DFT results

PBEsol gives t-Te (uniaxial strain ε = +1.5% along [1-100]) an energy relative to the unstrained cell of 0.645 meV/atom and a uniaxial stress, positive in tension of 0.438 GPa.
MACE-MPA-0 (machine-learned potential) gives rhombohedral TaCrC2 [R-3m] a volume of 10 Å³/atom.